alpha-Al2O3 (space group R-3c), vacancy of Al, charge -2, spin 1/2, about C1 symmetry, nucleus: Al with 6 O at 1.91 to 1.93 Å, part of the defect, 3.76 Å from the atom with the most spin by DD-PBE0 on HSE06 geometries → ²⁷Al quadrupolar coupling constant 3.80 MHz, local spin population from Voronoi analysis 0.000 electrons
wurtzite AlN (space group P63mc), vacancy of Al next to interstitial H, charge -1, spin 1/2, about Cs symmetry, nucleus: Al with 4 N at 1.89 to 1.91 Å, 2.8 Å from the atom with the most spin by PBEsol on HSE06 geometries → ²⁷Al quadrupolar coupling constant 2.53 MHz, local spin population from Voronoi analysis 0.000 electrons